crystal, space group, method, result
La2Zn5Al3, Ibam, DFT (r2SCAN), shear modulus 50.1 GPa; Young's modulus 124 GPa; Poisson ratio 0.23; density 5.75 g/cm³; hydrostatic bulk modulus 77.6 GPa; universal anisotropy index 0.31
Na2CeCl6, R-3, r2SCAN+rVV10, mean Bader charge (Na) 0.88 e; mean Bader charge (Ce) 2.21 e; mean Bader charge (Cl) -0.66 e
Ag8Zn4In, C2/m, DFT (r2SCAN), width of hyperbolic range 0.00 eV; mean interband ε2 from 800 to 2500 nm 35
PbMnInCl5, C2/c, r2SCAN+U+rVV10, largest spin moment within a sphere 4.34 μB
V3As2O9, P4bm, r2SCAN+U+rVV10, electron density of states mass 8.4 m_e; effective density of conduction states at 300 K 6.1e+20 per cm³; distance to the next conduction band of its spin 0.00 eV; hole mass 16 m_e; hole density of states mass 13 m_e; effective density of valence states at 300 K 1.2e+21 per cm³
CsTlNpSe3, P21/m, hybrid DFT (HSE06), calculated band gap 1.7 eV
BaSr4Ag, P21/m, DFT (r2SCAN), volume 51 Å³ per atom
Y5Rh2Te, I4/mcm, DFT (r2SCAN), field gradient Vzz (Rh) 6.29 ×10²¹ V/m²; field gradient's asymmetry (Rh) 0.09; field gradient Vzz (Te) 4.20 ×10²¹ V/m²; field gradient's asymmetry (Te) 0.00